Li3BN2 in P42/mnm / HSE06 / magnetic moment: 0.00 μ_B/atom
rhombohedral Bi₂Ge₂SbTe₅ in R-3m, rhombohedral / r2SCAN+D4 / magnetic moment: 0.00 μ_B/atom
cubic AgAuLa₂ in Fm-3m, cubic / PBE / magnetic moment: 0.00 μ_B/atom
TmWO4Cl in P-1 / HSE06 (remark: 4f moments left out) / magnetic moment: 0.00 μ_B/atom
tetragonal Li₂Sn₅ in P4/mbm, tetragonal / PBE / magnetic moment: 0.00 μ_B/atom
Cd4ZnFe2O7 in C2/m / r2SCAN+U / magnetic moment: 0.00 μ_B/atom
rhombohedral BaO₄Rh₂ in R-3m, rhombohedral / r²SCAN / magnetic moment: 0.00 μ_B/atom
monoclinic arsenic tritelluride in C2, monoclinic / rev-vdW-DF2 / magnetic moment: 0.00 μ_B/atom
tetragonal Ba₃Mn₄O₁₁Y₂ in I4/mmm, tetragonal / r²SCAN / magnetic moment: 0.00 μ_B/atom
orthorhombic BeCaO₅Sm₂ in P2₁2₁2₁, orthorhombic / HSE06 (remark: 4f moments left out) / magnetic moment: 0.00 μ_B/atom
hexagonal lithium borocarbide in P6₃/mmc, hexagonal / r2SCAN+rVV10 / magnetic moment: 0.00 μ_B/atom
orthorhombic CuNd₂RbS₄ in Cmcm, orthorhombic / PBE (remark: 4f moments left out) / magnetic moment: 0.00 μ_B/atom